perovskite KNiF3 [Pm-3m] by BEEF-vdW -> spin moment at the Ni site 1.60 μ_B; vs lab value: ordered moment 2.2 μB (perovskite, for Ni)
NaCl-type holmium nitride by rVV10 -> ΔH_f -1.83 eV per atom; vs lab value: formation enthalpy -356 kJ/mol, or -1.84 eV/atom (rock salt)
hexagonal close-packed thallium by PBE -> speed of sound for longitudinal waves 1.80 km s⁻¹, shear wave velocity 0.755 km s⁻¹, Debye characteristic temperature 79.0 K; vs lab value: longitudinal speed of sound 1630 m/s (293 K), transverse speed of sound 480 m/s, Debye temperature 94 K (295 K)
monoclinic cupric oxide by HSEsol -> calculated E_gap 2.49 eV
B3 beryllium selenide by HSE06 -> calculated smallest direct gap 5.43 eV; vs lab value: smallest direct gap 5.5 eV (zincblende, direct gap at zone centre)
MnBr2 (manganese(II) bromide) [P-3m1] by vdW-DF3-opt2 -> ΔH_f -0.76 eV per atom; vs lab value: formation enthalpy -384.9 kJ/mol (hexagonal, 298 K)
half-Heusler HfPdSn by HSE06 -> calculated E_gap 0.57 eV
sillenite-type Bi12GeO20 by MS2 -> C33 125 GPa, C44 26.6 GPa, C66 26.6 GPa; vs lab value: C44 25.5 GPa (single crystal, 300 K)